DFT results

Q: What does r²SCAN give for Rh substituting for Al at the Σ3 (111)[1-10] symmetric tilt grain boundary in CsCl-type RhAl (substituting on the most open Al site, one antisite atom per 0.61 nm²) (remark: not checked against measurements)?
A: The segregation energy relative to a substitutional site in bulk RhAl (negative = favorable segregation) is -0.50 eV.